{"compound": "Ta at the Ir/β-Si3N4 coincidence phase boundary, (111) plane of Ir against (0001) plane of β-Si3N4", "system": "interfacial solute density of one atom per 1.60 nm², 25:3 surface cells in coincidence at 30°, Si3N4 side strained by 3.2% and 3.2%", "method": "DFT (PBEsol)", "remark": "the same calculation in r2SCAN missed its lab check; an idealized interface, with no sites tried inside the Si3N4; the fracture surfaces are metastable", "Δ(2γ_int) per solute atom in the Rice-Wang model, solute on the Ir fracture surface (negative = embrittling) [eV]": 0.40}
{"compound": "Ag at the Rh(111)/TiN(111) coincidence interface with Ti-terminated TiN", "system": "interfacial solute density of one atom per 1.00 nm², 16:13 surface cells in coincidence at 13.9°, TiN side strained by -0.4% and -0.4%", "method": "DFT (r2SCAN)", "remark": "this method missed its lab check; an idealized interface, with no sites tried inside the TiN; the conductor would break within itself first", "Δ(2γ_int) per solute atom in the Rice-Wang model, solute on the Rh fracture surface (negative = embrittling) [eV]": -0.79, "ΔW_sep (solute on the Rh fracture surface) [J/m²]": -0.13}